Simulation summary

Compound; System; Method; Remark; Result
non-crystalline In–Ga–Zn oxide with [In]:[Ga]:[Zn] = 3:2:1; nearest metal to an H on metal at interstitial H (charge -1); LAK on r2SCAN geometries; "such values missed their lab check, which had only other elements; a learned potential made the glass; some sites aren't minima in HSE06; some sites include a lasting rearrangement of the glass; most sites probably have a lower form"; "mean magnitude of the ¹¹⁵In quadrupolar coupling constant C_Q over 16 sites where that atom is In 278 MHz; lower end of the range of ¹¹⁵In C_Q magnitudes at 16 indium sites 179 MHz; ¹¹⁵In C_Q magnitude (max. of 16 In sites) 468 MHz; spread (1 s.d.) in the absolute value of the nuclear quadrupole coupling constant C_Q of ¹¹⁵In among 16 sites where the atom is indium 96 MHz; mean absolute value of C_Q(In-115) over the 5 sites bonded to 4 O plus 1 H 308 MHz; mean absolute value of C_Q(In-115) over the 10 sites bonded to 5 O plus 1 H 273 MHz"
amorphous In-Ga-Zn oxide (In:Ga:Zn = 3:1:1); "metal with a share of the trapped electrons at interstitial H (charge -1; with two electrons trapped on metals)"; HSE06 on r2SCAN geometries; "such values missed their lab check, which had only other elements; a learned potential made the glass; most sites may ionize in a larger cell; some sites aren't minima in HSE06; most sites include a lasting rearrangement of the glass; most sites are probably less stable than at charge +1"; mean absolute ¹¹⁵In NQCC (C_Q) for the 9 sites with 5 O in the first coordination shell 198 MHz